N substitution for O at the (110) twin boundary in m-HfO2, substituting at O site lying 0.3 Å from the boundary plane, total charge -1, one solute atom per 1.15 nm² by DFT-r2SCAN (remark: not checked against measurements; no finite-size charge correction) => E_seg relative to a substitutional site in bulk HfO2 (negative if bound) 0.09 eV